[r²SCAN on HSE06 geometries] cubic Y2O3 (Ia-3), bismuth-for-yttrium substitution, charge -3, spin 1/2, on the Y site with 6 O at a mean 2.28 Å, about C1 symmetry, nucleus: O with 3 Y at 2.13 to 2.37 Å and 1 Bi at 2.41 Å, 2.41 Å from the atom with the most spin (remark: this charge is never the stable one; in a test radical the isotropic part was over 25% off the all-electron value): ¹⁷O isotropic hyperfine coupling constant = -25.2 MHz, electron–nuclear dipolar coupling constant T for ¹⁷O (A∥ = A_iso + 2T) = -9.89 MHz
[DD-PBE0 on HSE06 geometries] ordered Hf0.5Zr0.5O2 (Pc), defect pair of a lanthanum-for-hafnium substitution and a fluorine-for-oxygen substitution, polar orthorhombic phase, Hf and Zr in alternate (001) planes, charge +1, spin 1/2, on the O site with 1 Hf and 2 Zr at a mean 2.11 Å, about C1 symmetry, nucleus: O with 1 O at 2.07 Å, 1 Hf at 2.10 Å, 1 Zr at 2.11 Å and 1 La at 2.32 Å, with the most spin (remark: a lower, rearranged state exists): ¹⁷O isotropic hyperfine coupling constant = -56.2 MHz, electron–nuclear dipolar coupling constant T for ¹⁷O (A∥ = A_iso + 2T) = -83.7 MHz, nuclear quadrupole coupling constant of ¹⁷O = -8.62 MHz, Voronoi spin population of the atom = 0.509 electrons
[DD-PBE0 on HSE06 geometries] quartz (SiO2) (P3_221), defect pair of a potassium interstitial and an aluminum-for-silicon substitution, charge +1, spin 1/2, about C1 symmetry, nucleus: O with 2 Si at 1.61 to 1.62 Å, 2.56 Å from the atom with the most spin (remark: HSE06, which gave the structure, may spread the hole too far): ¹⁷O isotropic hyperfine coupling constant = -13.2 MHz, electron–nuclear dipolar coupling constant T for ¹⁷O (A∥ = A_iso + 2T) = -7.41 MHz, nuclear quadrupole coupling constant of ¹⁷O = -5.30 MHz, Voronoi spin population of the atom = 0.038 electrons
[PBEsol on HSE06 geometries] Si2N2O (Cmc2_1), defect pair of a boron-for-silicon substitution and an aluminum-for-silicon substitution, charge 0, spin 1, about C1 symmetry, nucleus: O with 1 B at 1.44 Å and 1 Si at 1.63 Å, 2.42 Å from the atom with the most spin: ¹⁷O isotropic hyperfine coupling constant = -10.7 MHz, electron–nuclear dipolar coupling constant T for ¹⁷O (A∥ = A_iso + 2T) = 3.98 MHz, nuclear quadrupole coupling constant of ¹⁷O = -5.90 MHz, Voronoi spin population of the atom = 0.097 electrons
[r²SCAN on HSE06 geometries] m-ZrO2, defect pair of a titanium-for-zirconium substitution and a lanthanum-for-zirconium substitution, charge -2, spin 1/2, about C1 symmetry, nucleus: O with 2 Zr at 2.03 to 2.06 Å and 1 Ti at 2.10 Å, 2.1 Å from the atom with the most spin (remark: in a test radical the isotropic part was over 25% off the all-electron value): ¹⁷O isotropic hyperfine coupling constant = 0.59 MHz, electron–nuclear dipolar coupling constant T for ¹⁷O (A∥ = A_iso + 2T) = -1.32 MHz
[DD-PBE0 on HSE06 geometries] β-Ga2O3 (C2/m), defect pair of a zinc-for-gallium substitution and an indium-for-gallium substitution, charge 0, spin 1/2, on the Ga site with 4 O at a mean 1.84 Å and the Ga site with 6 O at a mean 2.00 Å, about Cs symmetry, nucleus: O with 3 Ga at 1.84 to 1.92 Å, 2.78 Å from the atom with the most spin, mean of 2 alike: ¹⁷O isotropic hyperfine coupling constant = -2.75 MHz, electron–nuclear dipolar coupling constant T for ¹⁷O (A∥ = A_iso + 2T) = -3.81 MHz, nuclear quadrupole coupling constant of ¹⁷O = 6.85 MHz, Voronoi spin population of the atom = 0.019 electrons
[r²SCAN on HSE06 geometries] monoclinic HfO2, defect pair of a nitrogen interstitial and a niobium-for-hafnium substitution, charge +1, spin 1/2, about C1 symmetry, nucleus: O with 4 Hf at 2.13 to 2.29 Å, 2.79 Å from the atom with the most spin (remark: this charge is never the stable one; in a test radical the isotropic part was over 25% off the all-electron value): ¹⁷O isotropic hyperfine coupling constant = -6.57 MHz, electron–nuclear dipolar coupling constant T for ¹⁷O (A∥ = A_iso + 2T) = -2.45 MHz
[r²SCAN on HSE06 geometries] cubic In2O3, nitrogen-for-oxygen substitution, charge +2, spin 1/2, about C1 symmetry, nucleus: O with 4 In at 2.09 to 2.29 Å, 3.23 Å from the atom with the most spin (remark: in a test radical the isotropic part was over 25% off the all-electron value): ¹⁷O isotropic hyperfine coupling constant = -7.89 MHz, electron–nuclear dipolar coupling constant T for ¹⁷O (A∥ = A_iso + 2T) = -4.97 MHz
[DD-PBE0 on HSE06 geometries] rutile TiO2, ruthenium-for-titanium substitution, charge +2, spin 1, about C2 symmetry, nucleus: O with 3 Ti at 1.93 to 1.99 Å, 3.98 Å from the atom with the most spin, mean of 2 alike: ¹⁷O isotropic hyperfine coupling constant = -0.51 MHz, electron–nuclear dipolar coupling constant T for ¹⁷O (A∥ = A_iso + 2T) = -0.54 MHz, nuclear quadrupole coupling constant of ¹⁷O = 1.46 MHz, Voronoi spin population of the atom = 0.005 electrons
[DD-PBE0 on HSE06 geometries] tetragonal SrTiO3, manganese-for-titanium substitution, charge 0, spin 3/2, about C1 symmetry, nucleus: O with 1 Mn at 1.86 Å, 1 Ti at 2.07 Å and 4 Sr at 2.68 to 2.76 Å, 1.86 Å from the atom with the most spin, mean of 2 alike (remark: some of the distortion may be the host's own; its structure isn't quite that of the measured centre): ¹⁷O isotropic hyperfine coupling constant = -0.21 MHz, electron–nuclear dipolar coupling constant T for ¹⁷O (A∥ = A_iso + 2T) = 4.19 MHz, nuclear quadrupole coupling constant of ¹⁷O = -5.06 MHz, Voronoi spin population of the atom = 0.037 electrons
[r²SCAN on HSE06 geometries] α-Al2O3 (R-3c), Ru on Al's site, charge 0, spin 1/2, about C3 symmetry, nucleus: O with 3 Al at 1.85 to 2.02 Å and 1 Ru at 2.03 Å, 2.03 Å from the atom with the most spin, mean of 3 alike (remark: in a test radical the isotropic part was over 25% off the all-electron value): ¹⁷O isotropic hyperfine coupling constant = -2.27 MHz, electron–nuclear dipolar coupling constant T for ¹⁷O (A∥ = A_iso + 2T) = -4.12 MHz
[DD-PBE0 on HSE06 geometries] rutile GeO2 (P4_2/mnm), iron-for-germanium substitution, charge +1, spin 3/2, about D2h symmetry, nucleus: O with 3 Ge at 1.88 to 1.91 Å, 3.92 Å from the atom with the most spin, mean of 8 alike: ¹⁷O isotropic hyperfine coupling constant = -0.30 MHz, electron–nuclear dipolar coupling constant T for ¹⁷O (A∥ = A_iso + 2T) = -0.30 MHz, nuclear quadrupole coupling constant of ¹⁷O = 8.01 MHz, Voronoi spin population of the atom = 0.002 electrons